{"formula": "CuK₅Sb₂", "sg": "R3̄m", "xc": "r2SCAN", "heat of formation [eV/atom]": -0.49}
{"formula": "Ti₂CeO₆", "sg": "C2/c", "case": "neutral missing Ti atom, Ti-rich growth conditions", "xc": "r2SCAN", "E_form [eV]": 13.21}
{"formula": "Bi₂Mg₂La", "sg": "P3̄m1", "xc": "r²SCAN+rVV10", "magnetic moment per atom [μB per atom]": 0.00}
{"formula": "Sn₇RhGa₁₆O₃₂", "sg": "Cm", "xc": "r2SCAN", "computed band gap [eV]": 1.53}
{"formula": "layered perovskite Ti₂Ca₃O₇", "xc": "a fit to the RPA's screening (on r²SCAN's bands)", "screening parameter [Å⁻¹]": 1.42}
{"formula": "G-type lanthanum disilicate", "xc": "r²SCAN+rVV10", "modulus of rigidity [GPa]": 44, "Young's modulus of elasticity [GPa]": 114}
{"formula": "MnNiCuO₄", "sg": "P4₁22", "xc": "r²SCAN+U", "compression modulus [GPa]": 183}
{"formula": "Heusler SnZrPd₂ (1 0 0)", "xc": "r2SCAN", "specific surface energy [J/m²]": 1.60}
{"formula": "CuSCN", "sg": "P63mc", "case": "Te on S's site", "xc": "r²SCAN, against HSE06's band edges", "acceptor level above the VBM [eV]": 2.62, "depth of the defect's deepest level from the nearer band edge [eV]": 0.58}
{"formula": "ordered Sr₀.₇₅Ca₀.₂₅O", "sg": "Cmmm", "xc": "r2SCAN", "magnetic moment per atom [μB per atom]": 0.00}
{"formula": "Cd₂HgSeS₂", "sg": "Cmc2₁", "xc": "G₀W₀@r²SCAN (with r²SCAN's spin-orbit coupling added)", "computed minimum direct band gap (G0W0+SOC) [eV]": 1.47, "computed offset of the smallest direct gap above the band gap in G0W0 with SOC [eV]": 0.00}
{"formula": "TaAg₃Te₄ (1 0 0)", "sg": "P4̄3m", "xc": "r2SCAN", "remark": "may be polar", "specific surface energy [J/m²]": 0.38}
{"formula": "Zn₈Si₈BiSb₃As₁₂", "sg": "C2", "xc": "r²SCANh", "computed E_g (with SOC) [eV]": 1.30, "mass density [g cm⁻³]": 5.03, "decomposition energy (negative if stable) [meV per atom]": 46}
{"formula": "Lu₄Ba₃O₉", "sg": "R3", "xc": "r2SCAN", "mass density [g cm⁻³]": 8.07, "decomposition energy (negative if stable) [meV per atom]": -12, "crystal binding energy relative to isolated atoms [eV/atom]": 6.55}
{"formula": "Bi₂Si₃O₉", "sg": "P6₃/m", "xc": "r²SCAN0", "computed E_g^dir [eV]": 6.42, "mass density [g cm⁻³]": 5.64, "decomposition energy (negative if stable) [meV per atom]": 0}
{"formula": "SbS", "sg": "P21/c", "xc": "r²SCAN+rVV10", "mass density [g cm⁻³]": 4.40, "decomposition energy (negative if stable) [meV per atom]": 43, "crystal binding energy relative to isolated atoms [eV/atom]": 3.16}
{"formula": "Al₇C₃N₃", "sg": "P6₃mc", "xc": "HSE06", "computed band gap [eV]": 0.00}
{"formula": "CoFe₂", "sg": "Cmcm", "xc": "r2SCAN", "mass density [g cm⁻³]": 8.22, "decomposition energy (negative if stable) [meV per atom]": 0, "crystal binding energy relative to isolated atoms [eV/atom]": 4.85, "Fermi-level density of states [per eV per atom]": 0.35}
{"formula": "rock-salt MgS", "sg": "Fm-3m", "case": "Cu on Mg's site", "xc": "the study of a defect in DD-RSH-CAM (with r²SCAN's lattice and size correction)", "defect acceptor level above the VBM (DD-RSH-CAM) [eV]": 2.41, "deepest defect level from the nearest band edge (DD-RSH-CAM) [eV]": 2.04}
{"formula": "zinc-blende AlP", "sg": "F-43m", "case": "no spin", "xc": "r²SCAN+rVV10", "heat of formation [eV/atom]": -0.73, "experiment": "AlP (F-43m): formation enthalpy = -166.5 kJ/mol (single crystal, 298 K)"}
{"formula": "cesium tellurate", "sg": "Pnma", "xc": "HSE06", "computed E_g^dir [eV]": 4.98}
{"formula": "Ni₃La₄Ge", "sg": "Pmm2", "xc": "r2SCAN", "average volume per atom [Å3/atom]": 23.6}
{"formula": "antifluorite Li2Se", "sg": "Fm-3m", "case": "(111) surface", "xc": "r²SCAN+rVV10", "specific surface energy [J/m²]": 0.42}
{"formula": "Ti₂SrBa₂O₇", "sg": "I4/mmm", "xc": "HSE06", "computed band gap [eV]": 3.48}